compound & symmetry & experimental value & functional & remark & longitudinal speed of sound in a polycrystal [km/s] & transverse speed of sound in a polycrystal [km/s] & elastic Debye temperature [K] \\
\hline
rock-salt PbTe & Fm-3m & longitudinal speed of sound 2900 m/s (NaCl type), transverse speed of sound 1610 m/s (rock-salt, ultrasonic), Debye temperature 125 K (cubic, single crystal) & DFT (LDA) & - & 3.249 & 1.866 & 192.7 \\
Ca$_3$Ni$_7$SiGe & R3m & - & DFT (PBEsol) & - & 5.530 & 3.027 & 411.6 \\
HfZrTi$_2$C$_2$N$_2$ & C2/m & - & DFT (PBEsol) & - & 8.019 & 4.847 & 719.7 \\
V$_2$ZnHg$_3$Ga$_2$ & Fmmm & - & DFT (PBEsol) & - & 4.062 & 2.099 & 275.5 \\
rock salt SnTe & - & longitudinal speed of sound 3250 m/s (ultrasonic pulse echo), transverse speed of sound 1838 m/s, or 1.838 km/s, Debye temperature 132 K (cubic) & DFT (r2SCAN) & - & 3.648 & 2.183 & 225.7 \\
Co6Ni3Cu & Amm2 & - & DFT (PBEsol) & - & 6.269 & 3.328 & 505.8 \\
In3AlGa3P2As5 & Cm & - & MACE-MPA-0 (machine-learned potential) & - & 4.589 & 2.428 & 275.4 \\
CsBaIrH$_6$ & F$\bar{4}$3m & - & MACE-MPA-0 (machine-learned potential) & - & 3.138 & 1.317 & 173.8 \\
La$_3$YSn$_4$ & Cm & - & DFT (PBEsol) & - & 3.980 & 2.195 & 234.6 \\
SrPtIn & P2$_1$3 & - & PET-OMat-S (machine-learned potential) & - & 2.919 & 1.296 & 140.8 \\
Pd$_3$Ni & I4/mmm & - & DFT (PBEsol) & - & 5.070 & 2.431 & 340.4 \\
cubic CaSiO3 perovskite & Pm-3m & CaSiO3 (wollastonite, P-1): longitudinal speed of sound 7.48 km/s, transverse speed of sound 4.26 km/s, Debye temperature 594 K (from elastic constants) & rigid-ion Morse (force field) & - & 9.881 & 5.401 & 841.9 \\
In$_4$Al$_4$As$_5$PSb$_2$ & P1 & - & SevenNet-l3i5+D3(BJ) (machine-learned potential) & - & 4.329 & 2.192 & 245.0 \\
ordered In0.5Ga0.5Al4N2P3 & Cm & - & MACE-MPA-0 (machine-learned potential) & - & 6.875 & 3.557 & 460.9 \\
SrCa2PdAl3Ge2 & Amm2 & - & DFT (PBEsol) & - & 5.381 & 3.233 & 387.4 \\
Mn$_2$FeCo & I$\bar{4}$m2 & - & DFT (PBEsol) & doubtful & 6.903 & 4.178 & 630.1 \\
ScAl$_4$As$_3$Se$_3$ & Pmm2 & - & DFT (PBEsol) & - & 4.080 & 1.989 & 227.4 \\
Pt$_3$Ni$_7$ & Pmm2 & - & DFT (PBEsol) & - & 5.112 & 2.567 & 374.9 \\
Zr3TiW2Si4 & Amm2 & - & DFT (PBEsol) & - & 6.476 & 3.826 & 499.2 \\
Co$_3$Zn & P4/mmm & - & SOGGA & - & 5.856 & 3.090 & 464.6 \\
BaMgSeSO8 & R3 & - & DFT (PBEsol) & - & 4.763 & 2.773 & 388.5 \\
Sn4Si3Ge & P3m1 & - & GFN1-xTB (tight binding) & - & 4.549 & 2.164 & 240.1 \\
ZrTi$_3$Pd$_{12}$ & P$\bar{3}$m1 & - & DFT (PBEsol) & - & 5.601 & 3.014 & 408.3 \\
LiLuSeS & P1 & - & HISS & - & 3.972 & 2.311 & 277.6 \\